| crystal | space group | case | functional | average displacement of first-nearest-neighbor atoms away from the defect site [Å] | maximum host-atom displacement [Å] |
|---|---|---|---|---|---|
| GaAl<sub>5</sub>Sb<sub>6</sub> | Pm, No. 6 | neutral aluminum vacancy (site 4 of 5), supercell of 24 atoms | PBEsol | -0.273 | 0.350 |